compound; symmetry; method; result
Fr2ZnF4; I4/mmm; DFT (PBEsol); "shear modulus (Hill average) 13.31 GPa; Young's modulus (Hill average) 34.71 GPa; elastic constant C11 54.65 GPa; elastic constant C12 25.86 GPa; elastic constant C13 18.09 GPa"
MoRu₂W; Cmmm; PET-OMAD-S (machine-learned potential); "shear modulus (Hill average) 106.7 GPa; Young's modulus (Hill average) 286.4 GPa; Poisson's ratio (Hill average) 0.342; longitudinal speed of sound in a polycrystal 5.664 km/s; transverse speed of sound in a polycrystal 2.776 km/s; elastic Debye temperature 381.1 K"